Within DFT-LDA, SbSe2 [C2/m] (started as C2/m) (remark: doubtful: it includes the strain energy of another functional's geometry) is found to have a heat of formation of -0.19 eV/atom. When unstrained MgSiO3 (enstatite, Pbca) is measured, the band gap is 8.8 eV (300 K, normal-incidence specular reflectance). akimotoite (magnesium metasilicate) (-3% uniaxial strain along [1-100]) was studied in HSE06 hybrid DFT, where its computed VBM–CBM gap equals 8.32 eV.